MS2 gives L21 ZrCu$_2$Al an average DOS within approximately ±0.2 eV of the Fermi level of 0.307 states/eV per atom and a Fermi-surface average of v$_F$ of 7.309 10⁵ m/s.
DFT (PBEsol) gives Y$_2$Hf$_3$C$_4$P [R3m, no. 160] an average DOS within approximately ±0.2 eV of the Fermi level of 0.277 states/eV per atom.
DFT (PBEsol) gives NbNiAl2 [I-4m2] (-1% uniaxial strain along [100]) an average DOS within approximately ±0.2 eV of the Fermi level of 0.863 states/eV per atom and a Fermi-surface average of v$_F$ of 2.876 10⁵ m/s.
TPSS predicts that NiSiC [F$\bar{4}$3m, no. 216] has an average DOS within approximately ±0.2 eV of the Fermi level of 0.290 states/eV per atom and a Fermi-surface average of v$_F$ of 4.962 10⁵ m/s.
r2SCAN meta-GGA gives NbGa$_2$ [P6/mmm, no. 191] an average DOS within approximately ±0.2 eV of the Fermi level of 0.496 states/eV per atom and a Fermi-surface average of v$_F$ of 4.638 10⁵ m/s.
r2SCAN meta-GGA gives rock-salt TiN (-1.5% axial strain in the [001] direction) an average DOS within approximately ±0.2 eV of the Fermi level of 0.382 states/eV per atom and a Fermi-surface average of v$_F$ of 7.743 10⁵ m/s.
DFT (PBEsol) predicts that ordered Zr$_{0.2}$Ti$_{0.8}$N [R$\bar{3}$m, no. 166] (uniaxial [0001] strain of +2%, laterally clamped) has an average DOS within approximately ±0.2 eV of the Fermi level of 0.418 states/eV per atom, a strain energy of 5.743 meV/atom and an applied uniaxial stress (σ > 0 for tension) of 9.555 GPa.
r2SCAN meta-GGA gives rock-salt YAs (fixed YP cell) an average DOS within approximately ±0.2 eV of the Fermi level of 0.088 states/eV per atom.
DFT (PBE) gives ordered W$_{0.5}$Mo$_{0.5}$N [P6$_3$/mmc, no. 194] ((0001) in-plane biaxial strain of +1.6%) an average DOS within approximately ±0.2 eV of the Fermi level of 0.378 states/eV per atom, a strain energy of 10.47 meV/atom and a mean biaxial stress (tension positive) of 10.59 GPa.
DFT (PBEsol) gives layered perovskite Sr$_2$VO$_4$ ((110) in-plane biaxial strain of +0.75%) an average DOS within approximately ±0.2 eV of the Fermi level of 0.323 states/eV per atom, a spin polarization near E$_F$ of 82.59 %, a maximum site-projected spin moment of 0.591 Bohr magnetons, a strain energy of 1.185 meV/atom and a mean biaxial stress (tension positive) of 2.066 GPa.
DFT (PBEsol) gives Fe$_3$ZnC [Pm$\bar{3}$m, no. 221] ((001) in-plane biaxial strain of +0.8%) an average DOS within approximately ±0.2 eV of the Fermi level of 0.696 states/eV per atom, a spin polarization near E$_F$ of -73.23 %, a maximum site-projected spin moment of 1.459 Bohr magnetons, a strain energy of 2.108 meV/atom and a mean biaxial stress (tension positive) of 4.032 GPa.
DFT-LDA predicts that Ni$_2$PAsSe$_6$ [Cm, no. 8] ((001) in-plane biaxial strain of -1.2%) has an average DOS within approximately ±0.2 eV of the Fermi level of 0.657 states/eV per atom, a strain energy of 2.800 meV/atom and a mean biaxial stress (tension positive) of -1.967 GPa.
r2SCAN meta-GGA gives IrCo2Ni [P3m1] an average DOS within approximately ±0.2 eV of the Fermi level of 0.961 states/eV per atom, a spin polarization near E$_F$ of -54.24 % and a maximum site-projected spin moment of 1.988 Bohr magnetons.
MS2 gives Cu3Au-type MnPt$_3$ an average DOS within approximately ±0.2 eV of the Fermi level of 0.720 states/eV per atom, a spin polarization near E$_F$ of 23.18 % and a maximum site-projected spin moment of 3.876 Bohr magnetons. As measured, it has an ordered moment of 3.6 μB (for Mn).
DFT-LDA gives SrGa$_2$ [P6/mmm, no. 191] an average DOS within approximately ±0.2 eV of the Fermi level of 0.461 states/eV per atom and a Fermi-surface average of v$_F$ of 5.156 10⁵ m/s.
SCAN gives In$_2$CTe [R$\bar{3}$m, no. 166] (at a pressure of 1.5 GPa) an average DOS within approximately ±0.2 eV of the Fermi level of 0.306 states/eV per atom and a Fermi-surface average of v$_F$ of 8.503 10⁵ m/s.
DFT (PBEsol) gives PtPdSi$_2$ [P2$_1$/m, no. 11] an average DOS within approximately ±0.2 eV of the Fermi level of 0.237 states/eV per atom.
r2SCAN meta-GGA predicts that NbNi [P$\bar{6}$m2, no. 187] has an average DOS within approximately ±0.2 eV of the Fermi level of 0.794 states/eV per atom and a Fermi-surface average of v$_F$ of 4.221 10⁵ m/s.
DFT (PBEsol) gives Pt$_2$PdNiSi$_4$ [Pm, no. 6] (sheared by +1.2% between the [100] and [010] axes) an average DOS within approximately ±0.2 eV of the Fermi level of 0.260 states/eV per atom, a strain energy of 0.509 meV/atom and a shear stress τ of 0.986 GPa.
DFT (PBEsol) gives ordered Ta$_{0.25}$Nb$_{0.75}$N [R$\bar{3}$m, no. 166] an average DOS within approximately ±0.2 eV of the Fermi level of 0.440 states/eV per atom.
rVV10 predicts that SnSi$_2$C$_3$ [P3m1, no. 156] has an average DOS within approximately ±0.2 eV of the Fermi level of 0.153 states/eV per atom.
DFT (PBEsol) predicts that ZrNbTi$_2$Si$_4$ [Pmmm, no. 47] (at a pressure of 2.5 GPa) has an average DOS within approximately ±0.2 eV of the Fermi level of 0.550 states/eV per atom.
LAK gives AlSbP$_2$Cl$_2$ [P2/m, no. 10] an average DOS within approximately ±0.2 eV of the Fermi level of 0.210 states/eV per atom.
DFT-LDA gives MnFe$_2$ [Cmmm, no. 65] ((001) in-plane biaxial strain of +1.5%, no out-of-plane cell relaxation) an average DOS within approximately ±0.2 eV of the Fermi level of 1.341 states/eV per atom, a spin polarization near E$_F$ of 48.12 % and a maximum site-projected spin moment of 2.233 Bohr magnetons.